{"compound": "Li2GeI4", "space_group": "I4/mmm", "method": "DFT-HSE06", "calculated band gap [eV]": 1.27}
{"compound": "Y₂CoMnO₆ (yttrium cobalt manganese oxide)", "space_group": "No. 148", "method": "HSEsol", "calculated band gap [eV]": 0.00}
{"compound": "Au₂CdGeS₄", "space_group": "No. 31", "system": "biaxial ε_∥ = -0.8%, (100) plane", "method": "DFT-PBEsol", "calculated band gap [eV]": 0.83}
{"compound": "C₄H₉Cl₂F₃O₃PSSb", "space_group": "No. 14", "method": "r2SCAN+D3(BJ)", "calculated band gap [eV]": 4.51}
{"compound": "CsCl-type SrSe", "space_group": "Pm-3m", "method": "WC", "calculated band gap [eV]": 1.25, "measured": "SrSe (NaCl structure, Fm-3m): band gap = 3.81 eV (2 K, indirect, X-Gamma)"}
{"compound": "Cu₃Al₂GaSe₆ (copper aluminum gallium selenide)", "space_group": "No. 5", "method": "HSE06+D3", "calculated band gap [eV]": 1.62}
{"compound": "AgCdAsS₄", "space_group": "No. 82", "method": "RS-DDH", "calculated band gap [eV]": 2.66}
{"compound": "ordered PbS₀.₂₅Se₀.₂₅Te₀.₅", "space_group": "No. 25", "method": "DFT-HSE06", "calculated band gap [eV]": 0.83}
{"compound": "BaSr₂Ti₃O₉ (barium strontium titanium oxide)", "space_group": "No. 164", "system": "ε_[112̄0] = +0.8%, uniaxial", "method": "DFT-HSE06", "calculated band gap [eV]": 3.23}
{"compound": "TiCo₅ intermetallic", "space_group": "No. 216", "system": "biaxial ε_∥ = +2.25%, (001) plane", "method": "DFT-PBEsol", "remark": "doubtful", "calculated band gap [eV]": 0.00}
{"compound": "2H-CuAlO₂", "system": "ε = +2.4% along [112̄0], all other strain components zero", "method": "r2SCAN+D3(BJ)", "calculated band gap [eV]": 2.19}
{"compound": "YScZnIn intermetallic", "space_group": "No. 216", "method": "DFT-HSE06", "calculated band gap [eV]": 0.00}
{"compound": "K₂CaTiSe₄ (potassium calcium titanium selenide)", "space_group": "No. 10", "method": "DFT-r2SCAN", "calculated band gap [eV]": 0.38}
{"compound": "CuAl₆ intermetallic", "space_group": "No. 139", "method": "DFT-PBEsol", "calculated band gap [eV]": 0.00}
{"compound": "In7GaSe4S4", "space_group": "P3m1", "system": "+3% biaxial strain in the (0001) plane", "method": "TM", "calculated band gap [eV]": 0.41}
{"compound": "Cd₃AsCl₃", "space_group": "No. 6", "method": "vdW-DF3-opt2", "calculated band gap [eV]": 0.62}